According to r2SCAN, Zn2PN3 (Cmc21) has a maximum thickness-shear electromechanical coupling coefficient k² of 2.1 %, a maximum clamped-film piezoelectric constant e31,f of 0.63 C m⁻² and a maximum thin-film energy harvesting figure of merit of 4.3 GPa.
At the r2SCAN + spin-orbit coupling level, CsCu3O2 (P-3m1) shows an intrinsic Saa(900 K) of 6 uV/K and a Seebeck coefficient along c at zero doping and T = 900 K of -1111 uV/K.